First-principles data

Task: estimate the PET-OMAD-S+D3(BJ) (machine-learned potential) result for BaSrTi2O6 (Fm-3m) (remark: doubtful: the cell and its end members may not have kept one structure).
Answer: ΔH<sub>mix</sub> relative to SrTiO<sub>3</sub> (R-3c) and BaTiO<sub>3</sub> (R-3c) 7.150 meV per atom